Computed values

revPBE predicts that Ta2WN3 (space group P-62m, no. 189) has a density of states within about 0.2 eV of the Fermi energy of 0.505 states/eV per atom.
SevenNet-l3i5 (machine-learned potential) predicts that AlB2As3 (space group P3m1) has a volume per atom of 16 Å3/atom.
PBE+U predicts that Ni3VAsO8 (space group C2/m, no. 12) has a magnetization M of 0.5 μ_B/atom.
LDA gives CsBa2PCl2 (space group P-6m2, no. 187) a D_calc of 4.131 g/cm³, a mean NN distance of 3.214 Å, a cell parameter a of 4.435 Å, a c lattice constant of 12.02 Å and a mean bond length between the Cl site and its 6 nearest neighbours of 3.328 Å.
PBEsol predicts that lithium zinc phosphate (LiZnPO4) (space group I-4, no. 82) has a CBM effective mass of 0.53 m0.
HSE06 gives a 2D slab of titanium disulfide (TiS2) an EA of 5.5 eV.
revPBE gives GeV2C2Sn (space group P3m1) (remark: doubtful: it includes the strain energy of another functional's geometry) a formation enthalpy of 0.3 eV atom⁻¹.
PBE predicts that HgBiO2 (space group P63/mmc, no. 194) has a density of states within about 0.2 eV of the Fermi energy of 0.583 states/eV per atom.
PBE+D3 predicts that Zn4As2S (space group P4/mmm, no. 123) (remark: doubtful) has a density of states within about 0.2 eV of the Fermi energy of 0.295 states/eV per atom.
PBE+D4 predicts that ordered Zn0.5Cd0.5Se0.5Te0.5 (space group Pmm2, no. 25) (+2% uniaxial strain along [010]) has a CBM effective mass of 0.06 m0.
rSCAN gives CdAl (space group Pm-3m) (remark: doubtful: it includes the strain energy of another functional's geometry) an energy difference ΔE with respect to the Fd-3m phase of 43.92 meV atom⁻¹.
r2SCAN gives LaAlSc2O6 (space group P4/mmm, no. 123) (remark: doubtful) a density of states within about 0.2 eV of the Fermi energy of 0.152 states/eV per atom.
PBE gives ordered Ta0.5Nb0.5C (space group P3m1, no. 156) a volume per atom of 11 Å3/atom.
optB88-vdW predicts that hafnium ditelluride (HfTe2) (space group P-3m1, no. 164) has a minimum optical phonon frequency ω_min at the Γ point (imaginary modes negative) of 94.96 cm⁻¹.
LDA gives CoNiGeSi (space group Pmc21) (-3% uniaxial strain along [100]) a volume per atom of 12 Å3/atom.
r2SCAN predicts that ordered Sc0.5In0.5N (space group R-3m, no. 166) (+2% biaxial strain in the (0001) plane) has a volume per atom of 12 Å3/atom.